Calculated properties

When tetragonal Rh3IrAl4 (No. 123) ((110) biaxial strain, ε = +2%) is calculated with HSE06, the calculated band gap is 0.00 eV. When Ga2BN3 (Imm2) is calculated with GAM, the calculated band gap is 2.63 eV. We ran PBE0-1/3 on rhombohedral In2Al5P6As (No. 160) and found that its calculated band gap is 3.12 eV. Measurements on unstrained FePd3 (Pm-3m) find a band gap of 0 eV (a metal, no gap). We ran HISS on L12 FePd3 (uniaxial strain ∥ [110]: -2.4%) and found that its calculated band gap is 0.00 eV. When orthorhombic MnPd2 (No. 69) is calculated with r²SCAN, the calculated band gap is 0.00 eV. When Sc2CI2 (R-3m) (started as R-3m) is calculated with HSE06+D3, the calculated band gap is 0.71 eV. When RhAgNiAl5 (P3m1) (at 6 GPa) is calculated with HSE06, the calculated band gap is 0.00 eV. When AlNbO4 (P21212) (+1% biaxial strain in the (100) plane) is calculated with HSE06, the calculated band gap is 3.77 eV.